Simulation summary

Formula & Case & Theory & Remark & Result \\
\hline
N on O's site near the interface of amorphous Al2O3 on amorphous InGaZn4O7 & 0.0 Å into the amorphous Al2O3 from interface 1, at a site bonded to 2 Al + 2 Zn & r2SCAN meta-GGA & one site in one model; one charge is only metastable; the glass itself may hold the carrier; a lower electronic state wasn't relaxed; includes a wider rearrangement of the stack; the same calculation in HSE06 missed its lab check & +3/+2 trap level above the valence band edge of amorphous InGaZn$_{4}$O$_{7}$ -0.23 eV \\
O vacancy near the amorphous HfO$_{2}$/amorphous InGaZn$_{4}$O$_{7}$ interface & z = 1.8 Å into amorphous InGaZn$_{4}$O$_{7}$, with z = 0 at interface 1 & r2SCAN meta-GGA & one site in one model; one charge is only metastable; the glass itself may hold the carrier; a lower structure may be missing; the same calculation in HSE06 missed its lab check & +2/0 trap level above the valence band edge of amorphous InGaZn$_{4}$O$_{7}$ 2.17 eV \\